First-principles data

[r2SCAN meta-GGA] ScTiN in R-3m (remark: the magnetic order is undecided): maximum local moment m_max = 0.09 μB, Js = 0.05 T, magnitude of the spin polarisation P at the Fermi energy = 11 %, min(E_non-FM) − EFM = 0.0 meV per magnetic atom